| crystal | space group | case | theory | remark | result |
|---|---|---|---|---|---|
| RuO2(110) (clean surface) | - | reaction aniline → NHPh* + H* (by N-H scission), 1.18 nm² periodic slab model | r²SCAN+rVV10 | r2SCAN+rVV10's magnetism here may be an artefact | dTS(H–O) of the bond formed in the reaction 1.21 Å; N–H separation at the saddle point for the bond that breaks 1.33 Å; lower limit of the transition-state imaginary frequency 1206 cm^-1 |
| bare W(110) surface | - | reaction SiH3(NSi2H6) → SiH2(NSi2H6)* + H* at a full inhibitor layer of aniline (bound by aniline → C6H6N* + ½ H2; 2.0 per nm²), less one molecule per cell,, A = 1.48 nm², P = 10 Pa | transition-state theory on optB88-vdW//r²SCAN+rVV10 | not checked against measurements; assumes that the H is carried off; with estimated vibrations | log10 of the site-normalised net rate (s⁻¹) at 150 °C, parallel reactions not considered 4.4; log10 of the site-normalised net rate (s⁻¹) at 250 °C, parallel reactions not considered 4.3; log10 of the site-normalised net rate (s⁻¹) at 350 °C, parallel reactions not considered 4.3 |
| (O2)_i in amorphous In–Ga–Zn–O (In:Ga:Zn = 1:2:1) | - | cavity-adjacent position occupied in the 0 charge state by spin-triplet O2, both O atoms uncoordinated by metal | DFT (r2SCAN) | a learned potential made the glass; not checked against measurements, and a related check on crystals missed; one site in one model; in a larger cell the conduction band may take its electrons | effective U parameter (correlation energy) 0.52 eV |
| the aqueous cleavage of the Si-N bond of Si(NH2)2F-NHSiH3 (a cluster model of silicon nitride) by HF2⁻ | - | 6 further explicit waters, etchant at 1 mol/L, associative path | r²SCAN-D4/SMD//B3LYP-D4 | this method missed its lab check | Gibbs free energy change at 25 °C on going from the separated reactants to transition state 4 (breaking of the Si-N bond) 14.2 kJ mol⁻¹; G_rel of the product complex (25 °C, reference: infinitely separated reactants) -62.6 kJ mol⁻¹ |
| gaseous C8H7 (SMILES [CH]=Cc1ccccc1) | - | - | ωB97M-V//ωB97X-D3(BJ) | not checked against measurements | first adiabatic ionization energy (cation relaxes to a rearranged structure) 6.26 eV |
| zinc-blende InAs | F-43m | Zr on In's site, charge +1, no free-carrier scattering, 1e20 defects/cm³ | HSE06 (partly with r²SCAN force constants) + T-matrix and Boltzmann transport | the same calculation in r2SCAN missed its lab check on dopants that give free carriers; the defect's scattering is probably a little low | average rate of phonon scattering by defects at 0.5 THz 0.14 ns⁻¹; average rate of phonon scattering by defects at 1 THz 4.1 ns⁻¹; average rate of phonon scattering by defects at 1.5 THz 34 ns⁻¹; average rate of phonon scattering by defects at 2 THz 46 ns⁻¹ |
| unimolecular decomposition of IF7(g) to IF6(g) and F(g) | - | - | r²SCAN-D4//ωB97X-D3(BJ) | not checked against measurements | bond dissociation energy (BDE) at 0 K 1.42 eV |
| bare tetragonal SrTiO3(001), TiO2-ended | - | etch step *OH + *OH → *O + H2O(g) (H2O forming from OH and a neighbouring OH; once the site has reacted with 2 HBr), 1.21 nm² cell | HSE06-D3(BJ)//r²SCAN+rVV10 | not checked against measurements; other bonds change too; the initial surface may have a lower form | ΔEr to the separated products at the best site found 1.47 eV |
| H–Si(100)(2×1) with one Si–H bond per dimer atom | - | band of the C-H stretch of CH2 bonded to C and N (the higher in wavenumber of 2 such; 2 modes per cell) at the reacting site after the step Si-H* + Hf(NEtMe)4 → Si-Hf(NEtMe)3* + HNEtMe, slab model with a cell area of 1.2 nm² | rev-vdW-DF2 | the product may have lower forms | intensity-weighted band centre (harmonic) 2959 cm^-1 |
| gaseous AuF3⁺ | - | doublet, cation of: gold trifluoride | ωB97X-D3(BJ) | - | zero-point energy EZP 0.163 eV |
| interstitial O atom in a symmetric Ru(0001)/amorphous HfO2/Ru(0001) structure | - | embedded 3.5 Å in the electrode at interface 1, 10.5×10¹³ cm⁻² | DFT-PBEsol | one site in one model | qB(O), the net Bader charge -0.94 e |
| SiH(CH3)3(ads) on Mo(110) | - | - | detailed balance with unit sticking on optB88-vdW//rev-vdW-DF2 | the same calculation in rev-vdW-DF2 missed its lab check on binding energies; some starts fell apart, so it may be short-lived | base-10 logarithm of the desorption rate constant in s⁻¹ at 200 °C 10.8; base-10 logarithm of the desorption rate constant in s⁻¹ at 300 °C 11.6; base-10 logarithm of the desorption rate constant in s⁻¹ at 400 °C 12.1 |
| polar orthorhombic (Pca21) ZrO2 | - | (111) film at +3% biaxial strain, uniform polarization reversal with oxygen crossing the cation planes, through Pbcm | DFT (r2SCAN) | the same calculation in r2SCAN+rVV10 missed its lab check; real films switch at far lower fields | intrinsic Ec from the steepest slope of the path (forward) 15.6 MV/cm; homogeneous-switching coercive field from the path's steepest slope, backward 15.6 MV/cm |
| reaction AlH(Cp)* → AlH* + (Cp)* on Al/Sc-terminated Al3Sc(111) | - | - | RPBE//rev-vdW-DF2 | - | activation barrier relative to the adsorbed reactant 0.74 eV |
| RuAl | Pm-3m | step along [011] on the Al-ended (100) surface, unreconstructed, one layer high, from the vicinal (3 -1 1) surface with terraces 6.3 Å wide, lowest-energy edge termination in PBEsol at midway chemical potentials, whose least coordinated atom is Al with 6 neighbours, stoichiometric | RPBE on rescaled PBEsol geometries | the same calculation in r2SCAN+rVV10 missed its lab check | E_step per period along the step 1196 meV; step formation energy β per unit length 280.0 meV/Å |
| freestanding monolayer h-BN with W substituted at the B site | - | - | hybrid DFT (HSE06) | depends on the cell's size; not checked against measurements | ΔEf(D⁰) with bcc W and α-B reservoirs 7.85 eV |
| rutile GeO2 | - | Co_Ge, lowest formation energy configuration for each q | DD-r²SCAN | the supercell may bias an open shell's anisotropy; not checked against measurements | rate of change of the formation energy with equibiaxial tensile strain in (001), charge -2, Fermi level at the top of the valence band -154 meV/%; strain coefficient of the formation energy for uniaxial stress along [100], tension positive, charge state q = -2, EF = VBM -40 meV/% |
| zinc-blende AlAs | F-43m | Sb_Al | DD-RSH-CAM | - | trap level Et − Ev (+1/+2) 1.07 eV; trap depth Ec − Et (+1/+2) 1.17 eV; trap level Et − Ev (0/+1) 1.47 eV; trap depth Ec − Et (0/+1) 0.76 eV |
| one added water molecule (whole or as two hydroxyls) in amorphous InGaZnO4 | - | charge 0, as two hydroxyls, with O bonded to Ga at 1.96 Å, Zn at 2.12 Å, In at 2.40 Å, and O bonded to Ga at 1.98 Å, Zn at 1.99 Å | DFT (r2SCAN) | a learned potential made the glass | highest harmonic frequency from a partial Hessian of the defect atoms only 3203 cm^-1; average partial charge of that oxygen from Bader analysis -1.29 e |
| polar orthorhombic (Pca21) ZrO2 with La on 6.25% of the cation sites and compensating vacancies on 1.56% of the O sites | - | (111) film at +2% biaxial strain, one quasi-random Zr30La2O63 cell, single domain, axis 1 the long one and 3 along the polarization as counted from fluorite | DFT-PBEsol | not checked against measurements | d33,f along the film normal -0.40 pm/V |
| zirconium-substituted P21/c HfO2 (25% of cation sites) with the dopants filling adjacent cation planes in turn, the planes stacked along the polar phase's b axis | - | no external stress, supercell composition Hf24Zr8O64 | DFT-PBEsol | not checked against measurements | average ion-clamped dielectric constant ε∞ 5.04 |
| ZnEt2 adsorbed on a free monolayer of MoS2 | - | associative (non-dissociative) adsorption at 0.72 nm⁻² | r²SCAN+rVV10 | not checked against measurements | electronic adsorption energy ΔE_ads, exothermic negative -0.51 eV |
| an adlayer of NO on Si-terminated tetragonal WSi2(112) | - | 1.24 nm² cell | rev-vdW-DF2 | the surface itself rearranges; at best metastable in rev-vdW-DF2 | eΦ at an adsorbate coverage of 6.4 per nm² 5.89 eV; mean atoms-in-molecules (Bader) net charge per adsorbate at 6.4 per square nanometre -2.13 e; eΦ at an adsorbate coverage of 7.2 per nm² 5.93 eV; mean atoms-in-molecules (Bader) net charge per adsorbate at 7.2 per square nanometre -2.14 e; eΦ at an adsorbate coverage of 9.6 per nm² 5.80 eV; mean atoms-in-molecules (Bader) net charge per adsorbate at 9.6 per square nanometre -2.14 e |
| hexagonal SiC | P6_3mc | polytype 4H, balanced biaxial tensile strain parallel to (10-10), thickness free to relax | DFT (r2SCAN) | - | average in-plane true stress at 12% biaxial strain 42.4 GPa; average in-plane true stress at 14% biaxial strain 45.0 GPa |
| reaction RhH(PF3)2* → RhH(PF3)* + PF3* on Si-terminated MnP-type RhSi(011) (axes b < a < c) | - | - | harmonic transition-state theory on RPBE//rev-vdW-DF2 | - | log10 of the forward rate coefficient in s⁻¹ at 200 °C -1.3; log10 of the forward rate coefficient in s⁻¹ at 300 °C 1.2; log10 of the forward rate coefficient in s⁻¹ at 400 °C 3.0; common logarithm of the rate constant of the back reaction in s⁻¹ per site, at 300 °C and unit coverages 5.2 |
| gas-phase ion-pair dissociation e⁻ + CFBr2I → CBr2I⁺ + F⁻ + e⁻ | - | - | PBE0-D3(BJ)//ωB97X-D3(BJ) | not checked against measurements | thermochemical reaction threshold ΔE(0 K) 8.69 eV |
| 5L WS2 (AbA BcB AbA CaC AbA) | - | registry given bottom first, anions in caps | rev-vdW-DF2 | not checked against measurements | difference in mean electrostatic potential at the atomic sites (layer 2 minus layer 1, counted from the bottom) -51.4 mV; difference in mean electrostatic potential at the atomic sites (layer 3 minus layer 2, counted from the bottom) 60.3 mV; difference in mean electrostatic potential at the atomic sites (layer 4 minus layer 3, counted from the bottom) 60.7 mV; difference in mean electrostatic potential at the atomic sites (layer 5 minus layer 4, counted from the bottom) -68.5 mV |
| amorphous SiO2 surface with an OH density of 4.1 nm⁻² | - | reaction Ru(dmbd)(CO)3 → Ru(dmbd)(CO)2* + CO (Ru(dmbd)(CO)3 = tricarbonyl(2,3-dimethylbutadiene)ruthenium) at a full inhibitor layer of trimethoxy(propyl)silane (bound by Si(nPr)(OMe)3 + H* → SiC5H13O2* + CH4O; 2.8 per nm²), A = 1.45 nm², P = 10 Pa | transition-state theory on r²SCAN+rVV10 | not checked against measurements; from a constrained structure, not a true saddle; one patch of a glass that a learned potential made; the slab has a lower form; with estimated vibrations | log10 of the attempt frequency for reaction from the adsorbed state in s⁻¹ at 250 °C 11.1; log10 of the surface reaction rate constant relative to the adsorbed state, k in s⁻¹, T = 250 °C -35.7 |
| the aqueous conversion of C6H7O7⁻ (singlet, protonated at alcohol O and carboxyl O ×2) to C6H7O7⁻ (singlet, closed by a hydrogen bond from an acidic OH to another of its oxygens, protonated at alcohol O and carboxyl O ×2) | - | ligand, in any protonation state: citrate | LC-ωPBE-D3(BJ)/SMD//B3LYP-D4 with no outer waters | not checked against measurements | Gibbs energy change under standard-state conditions at 25 °C -22.3 kJ mol⁻¹ |
| isolated neutral H–Xe atom pair | - | vs. Ecm, classical scattering on the repulsive part of V(r), lowest state found | scalar-relativistic ωB97M-V | not checked against measurements | σMT(E = 100 eV) 1.34 Å²; σMT(E = 300 eV) 0.597 Å²; σMT(E = 1000 eV) 0.216 Å²; σMT(E = 3000 eV) 0.0699 Å² |
| polar orthorhombic (Pca21) Hf0.5Zr0.5O2 with Ga on 12.5% of the cation sites and Ta on 12.5% of the cation sites | - | stress-free, one quasi-random Hf12Zr12Ga4Ta4O64 cell, single domain, axis 1 the long one and 3 along the polarization as counted from fluorite | hybrid DFT (HSE06) | not checked against measurements; the polar phase is strongly distorted | stress-form piezoelectric constant (e31) -4.15 C/m2; stress-form piezoelectric constant (e32) -3.56 C/m2; stress-form piezoelectric constant (e15) -0.68 C/m2; stress-form piezoelectric constant (e24) 0.38 C/m2 |
| (0001) face of ruthenium with 25% of its hcp hollows filled by oxygen in a 2×2 superstructure | - | N atom (bonded to H and 2 C, and to Ru of the surface) of intact adsorbed HNMe2, surface coverage 0.99 nm⁻² | RPBE ΔSCF on r²SCAN+rVV10 geometries | its lab check passed, but had no case like this | Fermi-referenced N 1s XPS binding energy calibrated to a single measured peak 399.79 eV |